Calculated properties

| formula | symmetry | system | method | remark | calculated energy band gap [eV] |
|---|---|---|---|---|---|
| C10H10O4Te2 | P-1 | at 0.5 GPa | evGW0@r2SCAN | - | 4.8 |
| YNiO2 | P4/mmm | on the lattice of LaNiO2 | HISS | - | 0.0 |
| C4 Si1 Ti2 V1 | #156 | - | DFT (r2SCAN) | - | 0.0 |
| Fe3Pt2PdNi2 | Pmmm | - | r2SCAN-L | - | 0.0 |
| In2PbMgCl6 | R-3 | - | hybrid DFT (HSE06) | - | 3.6 |
| Br1 Cs1 I1 | #8 | Cm order with 25% unlike pairs | DFT (LDA) | - | 2.0 |
| C14H4S12 | #4 | -0.8% uniaxial strain along [100] | mBEEF | - | 1.7 |
| U4Te3O4 | I4/mmm | +4.5% uniaxial strain along [001] | hybrid DFT (HSE06) | doubtful | 0.0 |
| Cu4 Ga3 Zn1 | #166 | - | HSE03 | - | 0.0 |
| Hg4 Se1 Sn1 Te4 | #8 | - | DFT (PBEsol) | - | 0.3 |
| C3H9ISn | #11 | - | HSE12 | - | 5.0 |
| Co3 Pd5 Pt2 | #123 | - | DFT (PBEsol) | - | 0.0 |